DFT results

We ran r2SCAN+rVV10//rev-vdW-DF2 on cyclo[C(CC)CHCHC(CH)CHCH]* → cyclo[C(C)CHCHC(CC)CHCH]* + H* on Ru(0001) (remark: the same calculation in rev-vdW-DF2 missed its lab check) and found that its activation barrier from the adsorbed reactant is 0.58 eV.
When one impact of a neutral 12 eV He atom on bare Si(100), with buckled dimers (p(2×2)) (incident along the normal, on a line that passes 1.79 Å from Si at the top and 0.84 Å from Si 1.4 Å below the top, slab at 0 K, depths below the host's highest atom, negative above it) is calculated with r2SCAN molecular dynamics (remark: one trajectory, not a mean), the depth of the projectile (at 0.5 fs) is -2.42 Å, the depth of the projectile (at 3.3 fs) is -1.77 Å, the depth of the projectile (at 6 fs) is -1.12 Å, the depth of the projectile (at 8.9 fs) is -0.48 Å, the depth of the projectile (at 11.9 fs) is 0.15 Å and the depth of the projectile (at 15.2 fs) is 0.74 Å.
We ran r2SCAN on an O atom (bonded to 3 In and 1 Zn; 3.19 Å from the defect) at an O vacancy holding two H (charge 0; as two H on metals; the missing O was bonded to 1 In, 1 Ga and 2 Zn; nearest metals Zn at 2.0 Å, Zn at 2.0 Å, Ga at 2.5 Å, In at 2.8 Å and Zn at 3.1 Å) in amorphous InGaZnO_x (In/Ga/Zn molar ratio 2/1/2) (remark: not checked against measurements; a learned potential made the glass; includes a lasting rearrangement of the glass; with the core hole its sign may differ) and found that its initial-state O 1s binding-energy shift (relative to its element's mean in the defect-free film) is -0.37 eV and its initial-state O 1s binding-energy shift (relative to the same atom without the defect) is -0.22 eV.
We ran PBEsol ΔSCF on r2SCAN+rVV10 geometries on an O atom (bonded to S, and to Cu of the surface) of intact adsorbed MeSO3H on bare Cu(111) (coverage 1.14 per nm²) (remark: its lab check passed, but had no case like this) and found that its core-level O 1s binding energy (from the Fermi level, calibrated to one measured line) is 532.15 eV.
When BF3 on hydroxyl-covered monoclinic HfO2 (-111) with μ1-OH, bridging OH and H2O densities of 2.3, 2.3 and 2.3 nm⁻², respectively (adsorbed without dissociation, 0.76/nm²) is calculated with r2SCAN+rVV10 (remark: not checked against measurements; a bond of the surface opens), the adsorption energy (negative if bound) is -2.00 eV.
When the gas-phase ion-pair formation e⁻ + ScMe2(OH) → ScMe2⁺ + OH⁻ + e⁻ is calculated with ωB97M-V//ωB97X-D3(BJ) (remark: not checked against measurements), the thermochemical threshold energy at 0 K is 9.82 eV.
When the etch step (*O)SiF3 + HF(g) → *OH + SiF4(g) (HF breaking the last Si-O back bond, with a neighbouring group of the surface as the proton's relay; once the site has reacted with 2 HF) on amorphous SiO2 with an OH coverage of 4.1 nm⁻² (bonded neighbors of one Si in the initial state: F (1.56 Å), F (1.57 Å), F (1.57 Å), O (1.60 Å), lateral cell area 1.45 nm²) is calculated with r2SCAN+rVV10 (remark: one patch of a glass that a learned potential made; one site of one small amorphous model; the surface is metastable, as it has a lower form), the zero-point correction to the activation barrier (from the adsorbed state) is -0.05 eV, the zero-point correction to the transition-state energy (relative to the separated reactants) is 0.03 eV, the zero-point correction to the adsorption energy before reaction is 0.08 eV and the zero-point correction to the reaction energy (from the separated reactants to the separated products) is 0.08 eV.
We ran r2SCAN (VASP) on Sb solute atom at an Al lattice site, coherent TB on (111), in aluminum (Fm-3m) (remark: not checked against measurements) and found that its segregation energy (on the site nearest the fault plane, negative if bound) is -0.110 eV.
We ran PBEsol (partly with r2SCAN force constants) + T-matrix and Boltzmann transport on substitutional magnesium (MgGe) in germanium (charge state -2, free-carrier scattering neglected, defect concentration 1 × 10²⁰ cm⁻³) (remark: the same calculation in r2SCAN missed its lab check on dopants that give free carriers; the host's gap nearly or wholly closes in this functional; sensitive to a small gap between the defect's levels) and found that its mean phonon-defect scattering rate from the force-constant change alone (0.5 THz) is 0.17 ns⁻¹, its mean phonon-defect scattering rate from the force-constant change alone (1 THz) is 4.6 ns⁻¹, its mean phonon-defect scattering rate from the force-constant change alone (1.5 THz) is 190 ns⁻¹, its mean phonon-defect scattering rate from the force-constant change alone (2 THz) is 110 ns⁻¹, its mean phonon-defect scattering rate from the force-constant change alone (3 THz) is 63 ns⁻¹ and its mean phonon-defect scattering rate from the force-constant change alone (4 THz) is 4.9 ns⁻¹.
When the reaction SiH3CH3(g) → SiH2CH3* + H* (dissociative adsorption) at two neighbouring atoms of a step's edge (bare Si and bare Si) on H-covered 4H-SiC(000-1) with bilayer steps, apart from the reacting sites (lateral cell area of 2.62 nm²) is calculated with r2SCAN+rVV10 (remark: this method missed its lab check on barriers; a barrierless path may exist; a spin crossing wasn't calculated; a structure isn't fully relaxed; its electronic state is in doubt), the transition-state energy (relative to the separated reactants) is -0.19 eV.
When LiAg2Ge (Fm-3m) is calculated with RPBE + Boltzmann transport with electron-phonon scattering (remark: the same calculation in r2SCAN missed its lab check), the phonon-limited resistivity at 295 K is 15.5 μΩ cm and the electron mean free path at 295 K, as ρλ over the phonon-limited resistivity is 8.44 nm.
We ran r2SCAN+rVV10 on a free-standing (0001) film of 2 cation layers cut from wurtzite (P63mc) AlN (2×2 cell, with 3 × (OH⁻ added on the positive face and H⁺ added on the negative face) per 33 Å² cell, faces named by its polarization as cut) (remark: not checked against measurements; the film left that phase as it relaxed, and what it became depends on the search; the phase may yet survive in DFT) and found that its spacing between cation layers 1 and 2 (counted from the polarization's positive face) is 2.689 Å.
When the reaction MoO2(NH3)Br2* → MoO2(NH2)Br2* + H* on Mo/N-terminated β-Mo2N(001) is calculated with rev-vdW-DF2 (remark: this method missed its lab check; a much lower path may exist), the activation barrier from the adsorbed reactant is 1.97 eV.
When the gas-phase dissociative ionization e⁻ + InMe(nPr) → In(nPr)⁺ + CH3 + 2 e⁻ is calculated with PBE0-D3(BJ)//ωB97X-D3(BJ) (remark: not checked against measurements), the thermochemical threshold energy at 0 K is 7.93 eV.
When the N dopant at the O site of amorphous In-Zn-O with cation ratio In:Zn = 5:1 (site: O, original bonds: O–Zn 1.87 Å, O–Zn 1.91 Å, O–In 2.03 Å) is calculated with HSE06 (relaxed in HSE06) (remark: a learned potential made the glass; not checked against measurements, and a related check on crystals missed; the RPA puts such levels lower in energy; one site in one model), the transition level below conduction band (+1/-1) is 0.09 eV.
We ran HSE06 on r2SCAN geometries on a Ga atom (bonded to 4 O; 3.76 Å from the defect) at an O vacancy holding one H (charge +1; as H on metal; the missing O was bonded to 1 In and 2 Zn; nearest metals Zn at 1.8 Å, In at 2.2 Å, Zn at 2.9 Å, Ga at 3.1 Å and Ga at 3.2 Å) in low-density a-InGaZnO4 (ρ = 5.24 g/cm³) (remark: such values missed their lab check; a learned potential made the glass) and found that its quadrupole coupling C_Q of ⁷¹Ga is 18.2 MHz.
When the gas-phase oxidative addition of Si2H6 to Ir(CH2CHCH2)(CO)3 to form Ir(CH2CHCH2)(SiH3)2(CO)3 is calculated with ωB97M-V//ωB97X-D3(BJ), the Eckart tunneling factor at the highest transition state (100 °C) is 1, the Eckart tunneling factor at the highest transition state (200 °C) is 1, the Eckart tunneling factor at the highest transition state (300 °C) is 1 and the Eckart tunneling factor at the highest transition state (400 °C) is 1.
We ran LAK + defect scattering theory on off-center Cl on Al's site in Zr3Al (Pm-3m) (remark: not checked against measurements) and found that its residual resistivity in the dilute limit is 22.8 μΩ cm per at.%.
When electron-impact cracking of CH2NH2 gas to NH2⁺ + CH2 + 2e⁻ (parent molecule: aminomethyl radical) is calculated with CCSD(T)//ωB97X-D3(BJ) (remark: not checked against measurements), the thermochemical threshold energy at 0 K is 15.41 eV.
We ran r2SCAN + Boltzmann transport with a constant mean free path on AuPb3 (I-42m) (r²SCAN geometry) (remark: not checked against measurements) and found that its transverse orbital magnetoresistance Δρ/ρ (averaged over three axes, with field times mean free path at 100 T nm) is 6.0 %, its transverse orbital magnetoresistance Δρ/ρ (averaged over three axes, with field times mean free path at 1000 T nm) is 110 %, its longitudinal orbital magnetoresistance Δρ/ρ (averaged over three axes, with field times mean free path at 100 T nm) is 3.3 % and its longitudinal orbital magnetoresistance Δρ/ρ (averaged over three axes, with field times mean free path at 1000 T nm) is 41 %.
When gaseous WF6(PMe3)⁺ (doublet, in loosely held pieces, cation of: hexafluoro(trimethylphosphine)tungsten) is calculated with ωB97X-D3(BJ), the Hirshfeld charge on the W atom is 0.96 e, the least positive Hirshfeld charge on one F atom is -0.24 e, the most positive Hirshfeld charge on one F atom is -0.06 e, the Hirshfeld spin population on the W atom is 0.78, the lowest Hirshfeld spin population on one F atom is 0.00 and the highest Hirshfeld spin population on one F atom is 0.08.
When non-polar orthorhombic (Pbcn) HfO2 with Sm on 6.25% of the cation sites and compensating vacancies on 1.56% of the O sites (stress-free, one quasi-random Hf30Sm2O63 cell) is calculated with PBEsol (remark: not checked against measurements), the energy relative to the polar Pca21 phase is 85.4 meV per formula unit.
When solid In2(C6H12NO)2(Me)4 (C6H12NO has SMILES CC([O-])=NC(C)(C)C) (molecular crystal, space group P-1, hypothetical packing copied from the Al analogue) is calculated with rev-vdW-DF2, the mean In-N bond length is 2.358 Å, the mean In-O bond length is 2.348 Å, the mean In-C bond length is 2.166 Å, the shortest intermolecular H-H contact is 2.15 Å, the shortest intermolecular C-H contact is 2.75 Å and the shortest intermolecular C-C contact is 3.62 Å.
When randomly located silicon vacancy defects (V_Si) in palladium silicide (P-62m) (mean over directions with stationary atoms, defect-to-lattice-site ratio 3.2:100, or 10% of the silicon positions) is calculated with PBEsol + Kubo-Greenwood (remark: not checked against measurements; part may come from the host's own distortion; many defects may have changed form on relaxing), the residual resistivity is 64.8 μΩ cm and the residual resistivity per defect concentration is 20 μΩ cm per % of sites.
When a Ga atom (bonded to 5 O at 1.86 to 2.24 Å) in amorphous Ga2O3 (defect-free, quenched sample 2) is calculated with HSE06 on r2SCAN geometries (remark: such values missed their lab check; a learned potential made the glass), the quadrupole coupling C_Q of ⁷¹Ga is 10.7 MHz.
We ran r2SCAN+rVV10 on bis(ethylcyclopentadienyl)ruthenium adsorbed on amorphous Si2N2O with 1.7 NH2, 3.4 OH and 3.4 NH per nm² (1.18 nm² cell) (remark: one patch of a glass that a learned potential made; the slab has a lower form) and found that its change in the cell's dipole moment on adsorption (positive if its positive end points outward) is 0.26 e Å, its zero-point correction to the adsorption energy is 0.03 eV and its harmonic entropy of adsorption (250 °C, 1 bar) is -182 J/(mol K).
We ran ωB97X-D3(BJ) on the reactant complex of the gas-phase reaction MoO2Br2 + Si(OOH)(OSiH3)3 → MoO2(OOSi(OSiH3)3)Br + HBr (singlet; second reactant: a molecular model of a hydroperoxide; surface modeled: silica) and found that its Mo-Br distance (bond that the reaction breaks) is 2.41 Å, its Mo-Br Mayer bond order (bond that the reaction breaks) is 1.00, its H-O distance (bond that the reaction breaks) is 0.98 Å, its H-O Mayer bond order (bond that the reaction breaks) is 0.94, its Mo-O distance (bond that the reaction forms) is 3.37 Å and its Mo-O Mayer bond order (bond that the reaction forms) is 0.00.
We ran ωB97M-V//ωB97X-D3(BJ) on the gas-phase dissociative electron attachment e⁻ + GaMe2(NMe2) → GaMe(NMe2)⁻ + CH3 (remark: not checked against measurements) and found that its thermochemical threshold energy at 0 K is 2.02 eV.
When the reaction Rh(EtCp)(CO)2(g) + 16 H2O(g) → Rh(s) + 9 CO2(g) + 41/2 H2(g) is calculated with r2SCAN+rVV10//rev-vdW-DF2 (remark: this method missed its lab check, putting depositions too far uphill), the electronic reaction energy is 8.23 eV, the reaction free energy with each gas at 1 bar (200 °C) is -1.53 eV, the reaction free energy with each gas at 1 bar (300 °C) is -2.81 eV and the reaction free energy with each gas at 1 bar (400 °C) is -4.15 eV.
When the gas-phase reaction Ru(EtCp)(dmpd) → Ru(dmpd) + EtCp (dmpd: 2,4-dimethylpentadienyl) is calculated with PBE0-D3(BJ) (remark: not checked against measurements), the reaction enthalpy at 298 K is 499.4 kJ/mol and the reaction entropy at 298 K and 1 bar is 229 J/(mol K).
We ran r2SCAN+rVV10 on a shorted PbTiO3-based FeCAP (P4mm phase, (001) orientation) with V(001) electrodes (16 cation planes thick, ending in TiO2 below and PbO above, bcc V strained to fit the film, abrupt single-domain model, polarized away from the top interface, planes counted from the interface that the polarization points away from) (remark: not checked against measurements; the electrode is strained by up to 7.9%) and found that its out-of-plane polar cation-anion offset in cation plane 7 is 0.45 Å, its out-of-plane polar cation-anion offset in cation plane 8 is 0.32 Å, its out-of-plane polar cation-anion offset in cation plane 9 is 0.43 Å, its out-of-plane polar cation-anion offset in cation plane 10 is 0.31 Å, its out-of-plane polar cation-anion offset in cation plane 11 is 0.41 Å and its out-of-plane polar cation-anion offset in cation plane 12 is 0.29 Å.
We ran HSE06 on a molybdenum-for-lead substitution (MoPb) in tetragonal lead titanate (P4mm) (remark: this charge state isn't settled) and found that its distance from the Mo atom to its nearest neighbour, O (charge +4) is 1.66 Å, its displacement of the Mo atom from the lattice site (charge +4) is 0.87 Å, its distance from the Mo atom to its nearest neighbour, O (charge +3) is 1.65 Å, its displacement of the Mo atom from the lattice site (charge +3) is 0.78 Å, its distance from the Mo atom to its nearest neighbour, O (charge +2) is 1.95 Å and its displacement of the Mo atom from the lattice site (charge +2) is 0.55 Å.